Simulation summary

Task: estimate the DFT (r2SCAN) result for the (101) surface of tetragonal CoIn2 in I4/mcm (6.3 Å film) (remark: doubtful).
Answer: work function φ 4.18 eV

Task: estimate the vdW-DF3-opt2 result for Pb4Se3Te in P21/m.
Answer: theoretical smallest valence-to-conduction band gap at the same k-point 0.439 eV